First-principles data

We ran RPBE//rev-vdW-DF2 on cyclo[CCCH2CH2CCHCH2CH]* + O* → cyclo[CCCH2CH2CCCH2CH]* + OH* on Ru(0001) and found that its activation energy relative to the separately adsorbed reactants is 1.40 eV.
When the conversion of surface-bound Al(CH3)2 and MoOF4 into surface-bound Al(CH3)2F and MoOF3 on Mo(110) is calculated with r2SCAN+rVV10//rev-vdW-DF2 (remark: the same calculation in rev-vdW-DF2 missed its lab check; only an estimate, as no saddle converged), the activation energy relative to the separately adsorbed reactants is 0.09 eV.
When CHCCCH2CHC* + O* → CHCCCHCHC* + OH* on Rh(211) is calculated with RPBE//rev-vdW-DF2, the activation energy relative to the separately adsorbed reactants is 1.28 eV.
We ran RPBE//rev-vdW-DF2 on CH2CH(O)CHC* + O* → CHCH(O)CHC* + OH* on Ir(111) (remark: a much lower path may exist) and found that its activation energy relative to the separately adsorbed reactants is 1.48 eV.